Computed values

## TiO₂ (P6₂22)
r2SCAN+D3(BJ)-ATM results
calculated E_g^dir: 3.988 eV
measured: TiO2 (anatase, I41/amd): smallest direct gap = 3.5 eV

## NbMoSe₄, freestanding sheet
PBEsol results
WF: 5.55 eV

## CaPbI₄ (P2/m)
PBE+D3(BJ) results
cell volume per atom: 40.7 Å3/atom

## GaAl₃B₂As₆ (Cm), neutral As vacancy (V_As) (site 2 of 6), 36-atom cell, μ_i = μ_i(pure element)
SevenNet-0 (machine-learned potential) results
energy of formation: 2.05 eV

## PbGe₃SSe₃ (Pm)
LDA results
calculated E_g: 0.55 eV

## YGaAl₂N₄ (C2/m), (010) facet, 4.6 Å thick
LDA results
WF: 4.50 eV

## MoReS4 (Cm)
PBE+D3(BJ) results
average interlayer spacing: 6.000 Å

## MoReS2Te2 (Imm2), (110) surface, 10.2 Å film
PBE results
electron affinity: 4.41 eV

## SrAgCoAs₂ (P4/nmm), (100) facet, 4.4 Å thick
PET-OMat-S (machine-learned potential) results
γ_surf: 0.61 J/m²

## HfNbTi₂O₈ (Cmm2)
r2SCAN results
largest on-site spin moment: 0.307 Bohr magnetons

## GeSb2SeTe3, Pb substituting for Sb (site 2 of 2) in a sheet, under +1% of biaxial strain in its plane, 1 in 8
PBEsol results
remark: doubtful
net magnetic moment of the simulation cell (spin only): 0.171 Bohr magnetons
largest on-site spin moment: 0.015 Bohr magnetons

## Co₂Ni₂Cu (R3̄m), (101̄1) facet, 8.5 Å thick
PBEsol results
γ_surf: 2.68 J/m²

## 2H-MoSe₂, W on the Mo site (W_Mo), 1 of 8 replaced
r2SCAN+D3(BJ) results
a: 3.302 Å
c-axis length: 13.01 Å
mean distance between the dopant and its 6 nearest neighbours: 2.526 Å
relative change in mean atomic volume: 0.047 %

## rutile VO₂ (P4₂/mnm), (001) facet, 5.6 Å thick
PBEsol results
average nearest-neighbor distance: 1.775 Å
separation of the film's two opposite outermost atomic planes: 4.414 Å
shortest nearest-neighbor distance: 1.741 Å

## Pb2SnSe3 (P-3m1), (11-20) surface, 8.5 Å film
r2SCAN+rVV10 results
electron affinity: 3.48 eV

## sudovikovite (PtSe₂), +2.4% biaxial strain in the (0001) plane
LDA results
DOS within ~0.4 eV of E_F: 0.287 states/eV per atom

## Y₂ScAlN₄ (R3m), neutral Al vacancy (V_Al), 32-atom cell, μ_i = μ_i(pure element)
PBEsol results
remark: doubtful
energy of formation: 7.53 eV

## GaNbO₄ (C2/m), (100) facet, 11.9 Å thick
r2SCAN results
electron affinity: 4.32 eV

## K₂NiAs₂ (Cmcm), (100) facet, 12.8 Å thick
PET-OMat-S+D3(BJ) (machine-learned potential) results
γ_surf: 0.46 J/m²

## SnSi₁₁ (P3m1), Sb on the Si site (Sb_Si) (site 7 of 11), 1 of 44 replaced
PW91 results
calculated energy separation between the highest filled and lowest empty states: 0.000 eV

## ordered Ge₁.₅Si₁.₅N₄ (Imm2), neutral Ge vacancy (V_Ge) (4-fold site), 28-atom cell, μ_i = μ_i(pure element)
r2SCAN+rVV10 results
remark: doubtful: it includes the strain energy of another functional's geometry
energy of formation: 8.51 eV

## K₂AgAuO₄ (P1̄)
SevenNet-l3i5+D3(BJ) (machine-learned potential) results
G_VRH: 24.95 GPa
aggregate Young's modulus Y (VRH): 64.85 GPa
Γ-point frequency of the computational cell's topmost phonon branch: 523.2 cm⁻¹
Poisson's ratio ν_H in the Hill approximation: 0.300
longitudinal acoustic velocity (polycrystalline average): 3.832 km s⁻¹
transverse acoustic velocity v_T in polycrystalline form: 2.049 km s⁻¹

## Ni, (111) facet, 5.9 Å thick
PBEsol results
net magnetization: 0.72 μB/atom

## BaNCSI (P2₁/m)
PBEsol results
harmonic average of the effective mass of holes over crystal directions: 0.923 m_0